formula & space group & case & functional & result \\
\hline
Tb$_{16}$GaP$_{15}$ & #229 & - & r²SCAN & mean atomic volume 23.2 Å³/atom \\
In8Se & I4/mmm & (211) surface & r²SCAN & E$_{surf}$ 0.21 J/m² \\
tetrarooseveltite (bismuth arsenate) & - & - & G0W0 with spin-orbit coupling & theoretical E$_{gap}$ 4.38 eV \\
Ni$_{2}$Mn$_{3}$O$_{8}$ & #12 & O interstitial (O$_{i}$) & GGA-PBEsol & E$_{b}$ of one added O atom -2.15 eV; relaxation volume Ω$_{rel}$ of an interstitial oxygen atom 9.6 Å^3; O-induced change in net cell magnetic moment (one atom added) 0.00 μ_B; magnitude of ΔV on incorporation of one O atom 9.61 Å^3 \\
orthorhombic perovskite cesium strontium chloride & - & - & r²SCAN+rVV10 & magnetic moment per atom 0.00 μB per atom \\
CaRhGa$_{6}$ & #123 & - & r²SCAN & bulk modulus 81 GPa \\
BaAg$_{3}$Sb$_{2}$ & #12 & - & r²SCAN+rVV10 & bulk modulus 57 GPa \\
CuTi$_{5}$Nb$_{18}$O$_{36}$ & #1 & - & r²SCAN+U & mass density 5.38 g cm⁻³; energy relative to competing phases 61 meV atom⁻¹; D(E$_{F}$) 0.08 per eV per atom \\